DFT results

1. Ir₆BeGa₄Al (space group P2₁, No. 4), (230) face: DFT-r2SCAN surface energy 1.97 J/m^2
2. MoN₂ (space group R3̄m, No. 166), (202̄5) face: r²SCAN+rVV10 surface energy 1.51 J/m^2
3. Cs₆Pb₅InBr₁₈ (space group P1̄, No. 2), (1̄11) face: r²SCAN+rVV10 (remark: perhaps lowered by a distortion) surface energy 0.27 J/m^2
4. NaPtGa₂ (space group Pnma, No. 62), (111) face: r²SCAN+rVV10 surface energy 0.94 J/m^2
5. NaBa₂AlO₄ (space group Cmc2₁, No. 36), (100) face: DFT-r2SCAN surface energy 0.48 J/m^2
6. BaZnS₂ (space group Pnma, No. 62), (210) face: DFT-r2SCAN surface energy 0.56 J/m^2
7. MoSiO₅ (space group P2₁2₁2₁, No. 19), (100) face: r²SCAN+U+rVV10 surface energy 1.08 J/m^2
8. Cu₃Ge₂Nb₂O₁₂ (space group Pn3̄, No. 201), (210) face: r²SCAN+U (remark: may be polar) surface energy 1.46 J/m^2
9. BaThSbS (space group R3m, No. 160), (101̄7) face: r²SCAN+rVV10 surface energy 0.76 J/m^2
10. Ga₉Ge₂SiBiAs₅ (space group Cm, No. 8), (100) face: DFT-r2SCAN surface energy 0.53 J/m^2
11. HfZr₂Ge (space group P4₂/n, No. 86), (101) face: DFT-r2SCAN surface energy 1.87 J/m^2
12. Mg₃Ta₄O₁₂F₂ (space group P3, No. 143), (101̄0) face: DFT-r2SCAN surface energy 1.29 J/m^2